First-principles data

O-precovered Ru(0001) (0.25 ML, hcp sites, 2×2), Br atom (bonded to 3 Ru of the surface) of adsorbed atomic Br, coverage 0.99 per nm² | r2SCAN+rVV10 | shortest bond length Br-Ru (to the surface) 2.60 Å | longest bond length Br-Ru (to the surface) 2.61 Å | height above the adsorbate-free surface's top heavy atom 1.0 Å